DFT results

Formula; Space group; Case; Functional; Vacuum work function [eV]
Sc3CuO (scandium copper oxide); Cmcm; (110) surface plane, 12.5 Å slab; HISS; 3.19
Au3GaSn; P21/m; (100) surface, 10.9 Å film; LDA; 4.77